Relaxed structures from a DFT study of these cases:
- a 2-atom Bi cluster on 4H-SiC(0001), with one H on each top Si atom
- a single Bi adatom on 4H-SiC(0001), with one H on each top Si atom
- a 3-atom Bi cluster on 4H-SiC(0001), with one H on each top Si atom
- a 4-atom Bi cluster on 4H-SiC(0001), with one H on each top Si atom

They can include metastable forms and reference structures, such as a clean host or a free molecule. Learned potentials proposed many of the starting structures, and made any amorphous part.

A slab (Bi2C48H24Si48), relaxed in r2SCAN+rVV10 with the first 36 atoms held:
122
Lattice="10.6518 0 0 -5.3259 9.2248 0 0 0 29.3" pbc="T T F"
H 0 0 2
H 5.326 0 2
H 2.663 1.537 2
H 7.989 1.537 2
H 0 3.075 2
H 5.326 3.075 2
H -2.663 4.612 2
H 2.663 4.612 2
H 0 6.15 2
H 5.326 6.15 2
H -2.663 7.687 2
H 2.663 7.687 2
C 0 0 3.098
C 5.326 0 3.098
C 2.663 1.537 3.098
C 7.989 1.537 3.098
C 0 3.075 3.098
C 5.326 3.075 3.098
C -2.663 4.612 3.098
C 2.663 4.612 3.098
C 0 6.15 3.098
C 5.326 6.15 3.098
C -2.663 7.687 3.098
C 2.663 7.687 3.098
Si 3.551 0 3.729
Si 8.876 0 3.729
Si 0.888 1.537 3.729
Si 6.214 1.537 3.729
Si -1.775 3.075 3.729
Si 3.551 3.075 3.729
Si 0.888 4.612 3.729
Si 6.214 4.612 3.729
Si -1.775 6.15 3.729
Si 3.551 6.15 3.729
Si -4.438 7.687 3.729
Si 0.888 7.687 3.729
C 3.551 0 5.617
C 8.877 0 5.617
C 0.888 1.537 5.617
C 6.214 1.537 5.617
C -1.775 3.075 5.617
C 3.551 3.075 5.617
C 0.888 4.612 5.617
C 6.214 4.612 5.617
C 3.551 6.15 5.617
C -1.775 6.15 5.617
C -4.438 7.687 5.617
C 0.888 7.687 5.617
Si 0 0 6.245
Si 5.326 0 6.246
Si 2.663 1.538 6.246
Si 7.989 1.537 6.246
Si 0 3.075 6.245
Si 5.326 3.075 6.245
Si -2.663 4.612 6.245
Si 2.663 4.612 6.245
Si 5.326 6.15 6.245
Si 0 6.15 6.245
Si -2.662 7.688 6.245
Si 2.663 7.687 6.245
C 0.001 0 8.129
C 5.326 0 8.13
C 2.663 1.538 8.13
C 7.989 1.537 8.129
C 0.001 3.075 8.129
C 5.326 3.075 8.128
C -2.662 4.613 8.128
C 2.663 4.613 8.129
C 0.001 6.15 8.129
C 5.326 6.15 8.128
C -2.662 7.688 8.129
C 2.663 7.688 8.129
Si 1.776 0 8.764
Si 7.102 0 8.764
Si -0.887 1.538 8.764
Si 4.439 1.538 8.764
Si 1.776 3.075 8.764
Si 7.101 3.075 8.762
Si -0.887 4.613 8.762
Si 4.438 4.612 8.762
Si -3.55 6.15 8.762
Si 1.776 6.15 8.764
Si -0.887 7.688 8.764
Si 4.438 7.688 8.762
C 1.776 0 10.656
C 7.101 0 10.657
C -0.887 1.537 10.657
C 4.439 1.537 10.657
C 1.776 3.075 10.657
C 7.101 3.074 10.654
C -0.886 4.612 10.654
C 4.438 4.611 10.653
C 1.776 6.15 10.657
C -3.55 6.15 10.654
C -0.887 7.687 10.657
C 4.438 7.688 10.653
Si 5.326 0 11.274
Si 2.663 1.537 11.274
Si 7.989 1.538 11.272
Si 0 3.075 11.273
Si 5.327 3.075 11.273
Si -2.662 4.612 11.267
Si 2.664 4.612 11.273
Si 0 6.149 11.273
Si 5.325 6.149 11.266
Si -2.663 7.686 11.273
Si 2.664 7.687 11.272
Si -5.326 9.224 11.272
H 5.326 0 12.764
H 2.662 1.536 12.764
H 7.988 1.542 12.764
H -0.003 3.078 12.764
H 5.33 3.079 12.764
H -2.659 4.61 12.758
H 2.668 4.613 12.764
H -0.002 6.147 12.764
H 5.32 6.149 12.756
H -2.665 7.685 12.764
H 2.668 7.687 12.764
H 5.326 9.219 12.763
Bi 7.421 4.374 15.842
Bi 5.989 6.622 15.772

A slab (Bi2C48H24Si48), relaxed in r2SCAN+rVV10 with the first 36 atoms held:
122
Lattice="10.6518 0 0 -5.3259 9.2248 0 0 0 29.3" pbc="T T F"
H 0 0 2
H 5.326 0 2
H 2.663 1.537 2
H 7.989 1.537 2
H 0 3.075 2
H 5.326 3.075 2
H -2.663 4.612 2
H 2.663 4.612 2
H 0 6.15 2
H 5.326 6.15 2
H -2.663 7.687 2
H 2.663 7.687 2
C 0 0 3.098
C 5.326 0 3.098
C 2.663 1.537 3.098
C 7.989 1.537 3.098
C 0 3.075 3.098
C 5.326 3.075 3.098
C -2.663 4.612 3.098
C 2.663 4.612 3.098
C 0 6.15 3.098
C 5.326 6.15 3.098
C -2.663 7.687 3.098
C 2.663 7.687 3.098
Si 3.551 0 3.729
Si 8.876 0 3.729
Si 0.888 1.537 3.729
Si 6.214 1.537 3.729
Si -1.775 3.075 3.729
Si 3.551 3.075 3.729
Si 0.888 4.612 3.729
Si 6.214 4.612 3.729
Si -1.775 6.15 3.729
Si 3.551 6.15 3.729
Si -4.438 7.687 3.729
Si 0.888 7.687 3.729
C 3.551 0 5.617
C 8.877 -0.001 5.617
C 0.888 1.537 5.617
C 6.214 1.537 5.617
C -1.775 3.075 5.617
C 3.551 3.075 5.617
C 0.888 4.612 5.617
C 6.214 4.612 5.617
C -1.775 6.149 5.617
C 3.551 6.149 5.617
C -4.438 7.687 5.617
C 0.888 7.687 5.617
Si 2.663 1.536 6.245
Si 7.989 1.536 6.245
Si 0 3.074 6.245
Si 5.326 3.074 6.245
Si -2.663 4.612 6.245
Si 2.663 4.611 6.245
Si 0 6.149 6.245
Si 5.326 6.149 6.245
Si -2.663 7.686 6.245
Si 2.663 7.686 6.245
Si -5.326 9.223 6.245
Si 0 9.224 6.245
C 2.662 1.536 8.129
C 7.989 1.536 8.128
C 0 3.073 8.128
C 5.326 3.074 8.128
C 2.662 4.611 8.128
C 7.989 4.611 8.128
C 0 6.148 8.128
C 5.326 6.149 8.128
C -2.664 7.686 8.128
C 2.663 7.686 8.128
C 0 9.223 8.128
C 5.326 9.223 8.128
Si 4.437 1.535 8.763
Si 9.764 1.535 8.763
Si 1.775 3.073 8.764
Si 7.101 3.073 8.762
Si -0.888 4.61 8.764
Si 4.437 4.611 8.762
Si 1.775 6.148 8.764
Si 7.1 6.148 8.764
Si -0.889 7.685 8.762
Si 4.437 7.685 8.764
Si -3.551 9.223 8.764
Si 1.775 9.223 8.762
C 4.438 1.536 10.655
C 9.764 1.536 10.654
C 1.775 3.073 10.656
C 7.101 3.073 10.654
C -0.888 4.611 10.656
C 4.437 4.611 10.653
C 1.775 6.148 10.656
C 7.101 6.148 10.656
C -0.889 7.685 10.653
C 4.438 7.686 10.656
C -3.551 9.223 10.656
C 1.775 9.223 10.654
Si 10.651 -0.001 11.272
Si 2.663 1.536 11.274
Si 7.99 1.536 11.269
Si -0.001 3.073 11.272
Si 5.326 3.075 11.267
Si 2.663 4.611 11.272
Si 7.988 4.611 11.272
Si 0 6.149 11.272
Si 5.325 6.148 11.272
Si -2.663 7.686 11.272
Si 2.662 7.686 11.272
Si 0 9.222 11.267
H 10.649 0.001 12.762
H 2.666 1.536 12.764
H 7.991 1.536 12.76
H -0.003 3.071 12.762
H 5.324 3.081 12.757
H 2.665 4.611 12.763
H 7.986 4.608 12.763
H 5.325 6.146 12.762
H -0.001 6.151 12.762
H -2.661 7.685 12.762
H 2.66 7.689 12.763
H -0.002 9.215 12.757
Bi 5.71 1.518 15.609
Bi 4.12 1.546 17.748

A slab (Bi2C48H24Si48), relaxed in r2SCAN+rVV10 with the first 36 atoms held:
122
Lattice="10.6518 0 0 -5.3259 9.2248 0 0 0 29.3" pbc="T T F"
H 0 0 2
H 5.326 0 2
H 2.663 1.537 2
H 7.989 1.537 2
H 0 3.075 2
H 5.326 3.075 2
H -2.663 4.612 2
H 2.663 4.612 2
H 0 6.15 2
H 5.326 6.15 2
H -2.663 7.687 2
H 2.663 7.687 2
C 0 0 3.098
C 5.326 0 3.098
C 2.663 1.537 3.098
C 7.989 1.537 3.098
C 0 3.075 3.098
C 5.326 3.075 3.098
C -2.663 4.612 3.098
C 2.663 4.612 3.098
C 0 6.15 3.098
C 5.326 6.15 3.098
C -2.663 7.687 3.098
C 2.663 7.687 3.098
Si 3.551 0 3.729
Si 8.876 0 3.729
Si 0.888 1.537 3.729
Si 6.214 1.537 3.729
Si -1.775 3.075 3.729
Si 3.551 3.075 3.729
Si 0.888 4.612 3.729
Si 6.214 4.612 3.729
Si -1.775 6.15 3.729
Si 3.551 6.15 3.729
Si -4.438 7.687 3.729
Si 0.888 7.687 3.729
C 3.551 0 5.617
C 8.877 0 5.617
C 0.888 1.537 5.617
C 6.214 1.538 5.617
C -1.775 3.075 5.617
C 3.551 3.075 5.617
C 0.887 4.612 5.617
C 6.214 4.612 5.617
C -1.775 6.15 5.617
C 3.551 6.15 5.617
C -4.438 7.686 5.617
C 0.888 7.687 5.617
Si 0 -0.001 6.246
Si 5.327 0 6.245
Si 2.663 1.537 6.245
Si 7.989 1.537 6.246
Si 0 3.074 6.246
Si 5.326 3.075 6.246
Si -2.663 4.612 6.246
Si 2.663 4.612 6.246
Si 0 6.15 6.246
Si 5.326 6.149 6.246
Si -2.663 7.687 6.246
Si 2.664 7.687 6.246
C 0 -0.001 8.129
C 5.327 0 8.129
C 2.663 1.537 8.129
C 7.99 1.538 8.129
C 0 3.075 8.13
C 5.326 3.075 8.129
C -2.663 4.612 8.129
C 2.662 4.612 8.129
C 0 6.15 8.129
C 5.326 6.149 8.129
C -2.662 7.686 8.129
C 2.663 7.687 8.129
Si 1.776 -0.001 8.764
Si 7.102 0 8.764
Si -0.887 1.536 8.765
Si 4.438 1.537 8.764
Si 1.775 3.074 8.765
Si 7.101 3.075 8.765
Si -0.888 4.612 8.764
Si 4.438 4.612 8.765
Si -3.551 6.149 8.764
Si 1.776 6.149 8.764
Si -0.887 7.688 8.764
Si 4.438 7.687 8.765
C 1.775 -0.001 10.655
C 7.102 0 10.655
C -0.887 1.537 10.657
C 4.438 1.538 10.655
C 1.775 3.074 10.658
C 7.101 3.075 10.658
C -0.888 4.611 10.655
C 4.438 4.611 10.657
C 1.776 6.149 10.655
C 7.101 6.148 10.655
C -0.887 7.686 10.657
C 4.437 7.686 10.657
Si 5.327 0.001 11.269
Si 2.663 1.536 11.274
Si 7.989 1.537 11.274
Si 0 3.075 11.275
Si 5.326 3.074 11.274
Si -2.662 4.612 11.275
Si 2.662 4.612 11.274
Si 0.001 6.148 11.271
Si 5.326 6.149 11.274
Si -2.664 7.686 11.269
Si 2.662 7.687 11.273
Si -5.326 9.224 11.274
H 0.002 -0.001 12.764
H 5.328 0.005 12.761
H 2.666 1.532 12.765
H 7.988 1.535 12.765
H -0.001 3.076 12.766
H 5.325 3.072 12.765
H -2.66 4.616 12.766
H 2.662 4.614 12.765
H 0.004 6.143 12.762
H 5.328 6.149 12.765
H -2.669 7.687 12.761
H 2.658 7.686 12.764
Bi -0.996 7.778 15.544
Bi -2.054 8.666 17.82

A slab (Bi2C48H24Si48), relaxed in PBEsol with the first 36 atoms held:
122
Lattice="10.6518 0 0 -5.3259 9.2248 0 0 0 29.3" pbc="T T F"
H 0 0 2
H 5.326 0 2
H 2.663 1.537 2
H 7.989 1.537 2
H 0 3.075 2
H 5.326 3.075 2
H -2.663 4.612 2
H 2.663 4.612 2
H 0 6.15 2
H 5.326 6.15 2
H -2.663 7.687 2
H 2.663 7.687 2
C 0 0 3.098
C 5.326 0 3.098
C 2.663 1.537 3.098
C 7.989 1.537 3.098
C 0 3.075 3.098
C 5.326 3.075 3.098
C -2.663 4.612 3.098
C 2.663 4.612 3.098
C 0 6.15 3.098
C 5.326 6.15 3.098
C -2.663 7.687 3.098
C 2.663 7.687 3.098
Si 3.551 0 3.729
Si 8.876 0 3.729
Si 0.888 1.537 3.729
Si 6.214 1.537 3.729
Si -1.775 3.075 3.729
Si 3.551 3.075 3.729
Si 0.888 4.612 3.729
Si 6.214 4.612 3.729
Si -1.775 6.15 3.729
Si 3.551 6.15 3.729
Si -4.438 7.687 3.729
Si 0.888 7.687 3.729
C 3.551 0 5.617
C 8.877 0 5.617
C 0.888 1.537 5.617
C 6.214 1.538 5.617
C -1.775 3.075 5.617
C 3.551 3.075 5.617
C 0.888 4.612 5.617
C 6.214 4.612 5.617
C -1.775 6.15 5.617
C 3.551 6.15 5.617
C -4.438 7.687 5.617
C 0.888 7.687 5.617
Si 0 0 6.247
Si 5.327 0 6.247
Si 2.663 1.537 6.247
Si 7.989 1.538 6.247
Si 0 3.075 6.248
Si 5.326 3.075 6.247
Si -2.663 4.612 6.247
Si 2.663 4.612 6.247
Si 0 6.15 6.247
Si 5.326 6.15 6.247
Si -2.662 7.687 6.247
Si 2.663 7.687 6.247
C 0 0 8.132
C 5.327 0.001 8.131
C 2.663 1.538 8.132
C 7.99 1.538 8.132
C 0 3.075 8.132
C 5.326 3.075 8.132
C -2.663 4.612 8.132
C 2.663 4.612 8.132
C 0 6.15 8.131
C 5.326 6.15 8.132
C -2.663 7.687 8.131
C 2.664 7.687 8.132
Si 1.776 0 8.767
Si 7.102 0 8.767
Si -0.887 1.537 8.768
Si 4.439 1.538 8.767
Si 1.776 3.075 8.768
Si 7.102 3.075 8.768
Si -0.887 4.613 8.767
Si 4.439 4.612 8.768
Si -3.55 6.15 8.767
Si 1.776 6.15 8.767
Si -0.887 7.688 8.765
Si 4.439 7.687 8.768
C 1.775 0 10.66
C 7.103 0 10.659
C -0.887 1.537 10.661
C 4.438 1.538 10.659
C 1.776 3.075 10.662
C 7.101 3.074 10.66
C -0.888 4.611 10.66
C 4.438 4.612 10.661
C 1.776 6.149 10.659
C 7.101 6.148 10.66
C -0.887 7.688 10.658
C 4.438 7.687 10.662
Si 0.001 0 11.278
Si 5.327 0.001 11.277
Si 2.664 1.536 11.277
Si 7.989 1.537 11.278
Si 0 3.075 11.278
Si 5.326 3.075 11.278
Si -2.663 4.612 11.279
Si 2.663 4.612 11.278
Si 0 6.149 11.274
Si 5.326 6.149 11.278
Si -2.662 7.686 11.275
Si 2.662 7.688 11.277
H 0.002 0 12.782
H 5.328 0.003 12.78
H 2.667 1.532 12.782
H 7.988 1.536 12.781
H 0 3.075 12.782
H 5.325 3.073 12.781
H -2.662 4.612 12.782
H 2.662 4.614 12.782
H 0 6.149 12.783
H 5.327 6.149 12.782
H -2.662 7.687 12.783
H 2.657 7.687 12.782
Bi 0.269 6.975 15.876
Bi -1.93 8.412 15.88

A slab (Bi2C48H24Si48), relaxed in rev-vdW-DF2 with the first 36 atoms held:
122
Lattice="10.6518 0 0 -5.3259 9.2248 0 0 0 29.3" pbc="T T F"
H 0 0 2
H 5.326 0 2
H 2.663 1.537 2
H 7.989 1.537 2
H 0 3.075 2
H 5.326 3.075 2
H -2.663 4.612 2
H 2.663 4.612 2
H 0 6.15 2
H 5.326 6.15 2
H -2.663 7.687 2
H 2.663 7.687 2
C 0 0 3.098
C 5.326 0 3.098
C 2.663 1.537 3.098
C 7.989 1.537 3.098
C 0 3.075 3.098
C 5.326 3.075 3.098
C -2.663 4.612 3.098
C 2.663 4.612 3.098
C 0 6.15 3.098
C 5.326 6.15 3.098
C -2.663 7.687 3.098
C 2.663 7.687 3.098
Si 3.551 0 3.729
Si 8.876 0 3.729
Si 0.888 1.537 3.729
Si 6.214 1.537 3.729
Si -1.775 3.075 3.729
Si 3.551 3.075 3.729
Si 0.888 4.612 3.729
Si 6.214 4.612 3.729
Si -1.775 6.15 3.729
Si 3.551 6.15 3.729
Si -4.438 7.687 3.729
Si 0.888 7.687 3.729
C 3.551 0 5.624
C 8.877 0 5.624
C 0.888 1.537 5.624
C 6.214 1.538 5.624
C -1.775 3.075 5.624
C 3.551 3.075 5.624
C 0.888 4.612 5.624
C 6.214 4.612 5.624
C -1.775 6.15 5.624
C 3.551 6.15 5.624
C -4.438 7.687 5.624
C 0.888 7.687 5.624
Si 0 0 6.259
Si 5.326 0 6.259
Si 2.663 1.537 6.259
Si 7.989 1.538 6.259
Si 0 3.075 6.259
Si 5.326 3.075 6.259
Si -2.663 4.612 6.259
Si 2.663 4.612 6.259
Si 0 6.15 6.259
Si 5.326 6.15 6.259
Si -2.663 7.687 6.259
Si 2.663 7.687 6.259
C 5.327 0 8.149
C 2.663 1.537 8.149
C 7.989 1.538 8.15
C 0 3.075 8.15
C 5.326 3.075 8.15
C -2.663 4.612 8.149
C 0 6.15 8.149
C 5.326 6.15 8.15
C -2.663 7.687 8.15
C 2.664 7.687 8.149
C 0 0 8.15
C 2.663 4.612 8.15
Si 1.776 0 8.789
Si 7.102 0 8.789
Si -0.887 1.537 8.79
Si 4.438 1.538 8.789
Si 1.775 3.075 8.79
Si 7.102 3.075 8.79
Si -0.888 4.612 8.789
Si 4.439 4.612 8.79
Si -3.55 6.149 8.789
Si 1.776 6.15 8.789
Si -0.887 7.688 8.789
Si 4.439 7.687 8.79
C 1.776 0 10.689
C 7.102 0 10.687
C -0.887 1.537 10.691
C 4.438 1.538 10.687
C 1.775 3.075 10.69
C 7.101 3.075 10.69
C -0.888 4.611 10.687
C 4.438 4.612 10.691
C -3.551 6.149 10.688
C 1.776 6.15 10.689
C -0.887 7.688 10.688
C 4.438 7.687 10.691
Si 0.001 0 11.314
Si 5.327 0.002 11.312
Si 2.664 1.537 11.312
Si 7.989 1.537 11.314
Si 0 3.075 11.313
Si 5.326 3.074 11.313
Si -2.663 4.612 11.314
Si 2.663 4.613 11.313
Si -0.001 6.149 11.31
Si 5.327 6.15 11.314
Si -2.663 7.686 11.311
Si 2.662 7.688 11.312
H 0.003 -0.001 12.815
H 5.332 0.009 12.81
H 2.666 1.535 12.814
H 7.987 1.534 12.814
H 0 3.078 12.814
H 5.324 3.071 12.814
H -2.661 4.615 12.814
H 2.661 4.614 12.814
H -0.001 6.143 12.811
H 5.329 6.15 12.814
H -2.667 7.683 12.812
H 2.659 7.688 12.814
Bi 0.336 7.043 15.927
Bi -1.887 8.495 15.929

A slab (Bi2C48H24Si48), relaxed in PBEsol with the first 36 atoms held:
122
Lattice="10.6518 0 0 -5.3259 9.2248 0 0 0 29.3" pbc="T T F"
H 0 0 2
H 5.326 0 2
H 2.663 1.537 2
H 7.989 1.537 2
H 0 3.075 2
H 5.326 3.075 2
H -2.663 4.612 2
H 2.663 4.612 2
H 0 6.15 2
H 5.326 6.15 2
H -2.663 7.687 2
H 2.663 7.687 2
C 0 0 3.098
C 5.326 0 3.098
C 2.663 1.537 3.098
C 7.989 1.537 3.098
C 0 3.075 3.098
C 5.326 3.075 3.098
C -2.663 4.612 3.098
C 2.663 4.612 3.098
C 0 6.15 3.098
C 5.326 6.15 3.098
C -2.663 7.687 3.098
C 2.663 7.687 3.098
Si 3.551 0 3.729
Si 8.876 0 3.729
Si 0.888 1.537 3.729
Si 6.214 1.537 3.729
Si -1.775 3.075 3.729
Si 3.551 3.075 3.729
Si 0.888 4.612 3.729
Si 6.214 4.612 3.729
Si -1.775 6.15 3.729
Si 3.551 6.15 3.729
Si -4.438 7.687 3.729
Si 0.888 7.687 3.729
C 3.551 0 5.617
C 8.876 0 5.617
C 0.888 1.537 5.617
C 6.214 1.537 5.617
C -1.775 3.075 5.617
C 3.551 3.075 5.617
C 0.888 4.612 5.617
C 6.214 4.612 5.617
C -1.775 6.15 5.617
C 3.551 6.15 5.617
C -4.438 7.687 5.617
C 0.888 7.687 5.617
Si 0 0 6.247
Si 5.326 0 6.247
Si 2.663 1.537 6.247
Si 7.989 1.538 6.247
Si 0 3.075 6.247
Si 5.326 3.075 6.247
Si -2.663 4.612 6.247
Si 2.663 4.612 6.247
Si 0 6.15 6.247
Si 5.326 6.15 6.247
Si -2.663 7.687 6.247
Si 2.663 7.687 6.247
C 0 0 8.132
C 5.326 0 8.131
C 2.662 1.537 8.131
C 7.989 1.538 8.132
C 0 3.075 8.132
C 5.326 3.075 8.131
C -2.663 4.613 8.132
C 2.663 4.612 8.132
C 0 6.149 8.132
C 5.326 6.15 8.132
C -2.663 7.687 8.132
C 2.663 7.687 8.132
Si 1.775 0 8.767
Si 7.101 0 8.767
Si -0.888 1.538 8.768
Si 4.438 1.538 8.765
Si 1.775 3.075 8.767
Si 7.101 3.075 8.767
Si -0.888 4.612 8.768
Si 4.438 4.613 8.766
Si 1.775 6.15 8.768
Si -3.551 6.15 8.768
Si -0.888 7.687 8.766
Si 4.438 7.687 8.768
C 1.774 0 10.66
C 7.102 0 10.661
C 4.437 1.538 10.658
C 9.763 1.538 10.661
C 1.775 3.075 10.66
C 7.102 3.075 10.66
C -0.888 4.612 10.66
C 4.437 4.614 10.659
C 1.775 6.15 10.66
C -3.551 6.15 10.66
C -0.889 7.686 10.659
C 4.438 7.687 10.66
Si -0.001 0 11.278
Si 5.325 -0.001 11.27
Si 2.662 1.537 11.276
Si 7.988 1.538 11.28
Si 0 3.075 11.278
Si 5.325 3.075 11.271
Si -2.663 4.613 11.278
Si 2.662 4.612 11.279
Si 0 6.149 11.278
Si 5.326 6.15 11.278
Si -2.664 7.688 11.279
Si 2.663 7.687 11.278
H 0 0 12.781
H 2.664 1.537 12.779
H 7.989 1.538 12.784
H 0 3.075 12.781
H 5.323 3.076 12.779
H -2.663 4.613 12.781
H 2.665 4.61 12.782
H 0 6.15 12.781
H 5.326 6.15 12.781
H -2.661 7.689 12.782
H 2.663 7.686 12.781
H -0.004 9.223 12.779
Bi 5.842 1.528 15.428
Bi 4.215 1.548 17.494

A slab (Bi2C48H24Si48), relaxed in rev-vdW-DF2 with the first 36 atoms held:
122
Lattice="10.6518 0 0 -5.3259 9.2248 0 0 0 29.3" pbc="T T F"
H 0 0 2
H 5.326 0 2
H 2.663 1.537 2
H 7.989 1.537 2
H 0 3.075 2
H 5.326 3.075 2
H -2.663 4.612 2
H 2.663 4.612 2
H 0 6.15 2
H 5.326 6.15 2
H -2.663 7.687 2
H 2.663 7.687 2
C 0 0 3.098
C 5.326 0 3.098
C 2.663 1.537 3.098
C 7.989 1.537 3.098
C 0 3.075 3.098
C 5.326 3.075 3.098
C -2.663 4.612 3.098
C 2.663 4.612 3.098
C 0 6.15 3.098
C 5.326 6.15 3.098
C -2.663 7.687 3.098
C 2.663 7.687 3.098
Si 3.551 0 3.729
Si 8.876 0 3.729
Si 0.888 1.537 3.729
Si 6.214 1.537 3.729
Si -1.775 3.075 3.729
Si 3.551 3.075 3.729
Si 0.888 4.612 3.729
Si 6.214 4.612 3.729
Si -1.775 6.15 3.729
Si 3.551 6.15 3.729
Si -4.438 7.687 3.729
Si 0.888 7.687 3.729
C 3.551 0 5.624
C 8.877 0 5.624
C 0.888 1.537 5.624
C 6.214 1.537 5.624
C -1.775 3.075 5.624
C 3.551 3.075 5.624
C 0.888 4.612 5.624
C 6.214 4.612 5.624
C -1.775 6.15 5.624
C 3.551 6.15 5.624
C -4.438 7.687 5.624
C 0.888 7.687 5.624
Si 0 0 6.259
Si 5.326 0 6.259
Si 2.663 1.538 6.259
Si 7.989 1.538 6.259
Si 0 3.075 6.26
Si 5.326 3.075 6.259
Si -2.663 4.612 6.26
Si 2.663 4.612 6.259
Si 0 6.15 6.259
Si 5.326 6.15 6.259
Si -2.663 7.687 6.259
Si 2.663 7.687 6.26
C 5.326 0 8.149
C 2.663 1.538 8.15
C 7.989 1.538 8.149
C 5.326 3.075 8.149
C -2.663 4.613 8.15
C 2.663 4.613 8.149
C 0 6.149 8.149
C 5.326 6.15 8.15
C -2.663 7.688 8.149
C 2.663 7.687 8.15
C 0 0 8.15
C 0 3.075 8.15
Si 1.775 0 8.79
Si 7.102 0 8.789
Si -0.887 1.538 8.79
Si 4.438 1.538 8.788
Si 1.775 3.075 8.79
Si 7.102 3.075 8.789
Si -0.887 4.612 8.79
Si 4.438 4.613 8.788
Si -3.551 6.15 8.79
Si 1.775 6.15 8.79
Si -0.888 7.687 8.788
Si 4.438 7.688 8.79
C 1.775 0 10.69
C 7.101 0 10.688
C -0.887 1.538 10.689
C 4.438 1.537 10.688
C 1.775 3.075 10.69
C 7.101 3.075 10.688
C -0.888 4.612 10.69
C 4.437 4.614 10.687
C -3.551 6.15 10.69
C 1.775 6.15 10.69
C -0.889 7.685 10.686
C 4.438 7.688 10.69
Si 0 0 11.314
Si 2.663 1.537 11.315
Si 7.989 1.537 11.312
Si 0 3.075 11.314
Si 5.325 3.077 11.307
Si -2.663 4.612 11.314
Si 2.663 4.612 11.314
Si 0 6.15 11.314
Si 5.326 6.149 11.314
Si -2.663 7.687 11.314
Si 2.663 7.687 11.314
Si -0.001 9.222 11.307
H 0 0.001 12.814
H 2.666 1.537 12.815
H 7.993 1.538 12.812
H 0 3.074 12.814
H 5.322 3.082 12.809
H 2.665 4.612 12.814
H 7.987 4.611 12.814
H 5.325 6.147 12.814
H -0.001 6.153 12.814
H -2.66 7.688 12.814
H 2.661 7.689 12.814
H -0.005 9.217 12.808
Bi 5.838 1.523 15.54
Bi 4.179 1.548 17.612

A slab (Bi3C48H24Si48, net moment 1 μB), relaxed in r2SCAN+rVV10 with the first 36 atoms held:
123
Lattice="10.6518 0 0 -5.3259 9.2248 0 0 0 29.3" pbc="T T F"
H 0 0 2
H 5.326 0 2
H 2.663 1.537 2
H 7.989 1.537 2
H 0 3.075 2
H 5.326 3.075 2
H -2.663 4.612 2
H 2.663 4.612 2
H 0 6.15 2
H 5.326 6.15 2
H -2.663 7.687 2
H 2.663 7.687 2
C 0 0 3.098
C 5.326 0 3.098
C 2.663 1.537 3.098
C 7.989 1.537 3.098
C 0 3.075 3.098
C 5.326 3.075 3.098
C -2.663 4.612 3.098
C 2.663 4.612 3.098
C 0 6.15 3.098
C 5.326 6.15 3.098
C -2.663 7.687 3.098
C 2.663 7.687 3.098
Si 3.551 0 3.729
Si 8.876 0 3.729
Si 0.888 1.537 3.729
Si 6.214 1.537 3.729
Si -1.775 3.075 3.729
Si 3.551 3.075 3.729
Si 0.888 4.612 3.729
Si 6.214 4.612 3.729
Si -1.775 6.15 3.729
Si 3.551 6.15 3.729
Si -4.438 7.687 3.729
Si 0.888 7.687 3.729
C 3.55 -0.001 5.617
C 8.876 0 5.617
C 0.888 1.537 5.617
C 6.213 1.537 5.617
C -1.775 3.074 5.617
C 3.551 3.074 5.617
C 0.888 4.611 5.617
C 6.214 4.612 5.617
C -1.775 6.149 5.617
C 3.551 6.149 5.617
C -4.438 7.687 5.617
C 0.888 7.687 5.617
Si 2.663 1.536 6.245
Si 7.988 1.536 6.245
Si 0 3.074 6.245
Si 5.325 3.074 6.245
Si -2.663 4.611 6.245
Si 2.663 4.611 6.245
Si 0 6.148 6.245
Si 5.326 6.148 6.244
Si -2.663 7.685 6.245
Si 2.662 7.686 6.245
Si -0.001 9.223 6.245
Si 5.325 9.223 6.244
C 2.661 1.536 8.129
C 7.987 1.535 8.129
C -0.001 3.073 8.129
C 5.325 3.072 8.129
C 2.663 4.61 8.129
C 7.988 4.61 8.129
C 0 6.147 8.128
C 5.326 6.148 8.128
C -2.663 7.685 8.128
C 2.662 7.685 8.129
C -0.001 9.223 8.129
C 5.325 9.223 8.128
Si 4.436 1.535 8.763
Si 9.762 1.535 8.761
Si 1.774 3.073 8.763
Si 7.099 3.072 8.762
Si -0.888 4.61 8.762
Si 4.438 4.61 8.762
Si 1.774 6.147 8.763
Si 7.1 6.147 8.762
Si -0.888 7.684 8.762
Si 4.437 7.684 8.761
Si -3.552 9.222 8.762
Si 1.774 9.221 8.763
C 4.437 1.535 10.657
C 9.763 1.536 10.653
C 1.775 3.073 10.656
C 7.1 3.072 10.654
C -0.888 4.61 10.655
C 4.438 4.61 10.654
C 1.775 6.148 10.656
C 7.101 6.147 10.655
C -0.888 7.686 10.652
C 4.437 7.685 10.653
C -3.552 9.223 10.654
C 1.774 9.223 10.656
Si 2.662 1.535 11.272
Si 7.989 1.536 11.271
Si 0 3.073 11.271
Si 5.326 3.074 11.272
Si 2.663 4.611 11.272
Si 7.989 4.61 11.267
Si -0.001 6.149 11.27
Si 5.324 6.149 11.27
Si -2.662 7.686 11.27
Si 2.663 7.686 11.272
Si -0.001 9.222 11.272
Si 5.324 9.223 11.266
H 10.644 0 12.758
H 2.66 1.532 12.764
H 7.991 1.537 12.763
H -0.002 3.07 12.762
H 5.328 3.076 12.763
H 2.664 4.609 12.763
H 7.99 4.606 12.76
H 5.32 6.149 12.762
H -0.007 6.15 12.761
H -2.654 7.689 12.76
H 2.666 7.687 12.763
H -0.004 9.22 12.763
Bi 7.063 5.965 15.635
Bi -4.171 8.922 15.71
Bi -4.019 7.356 18.104
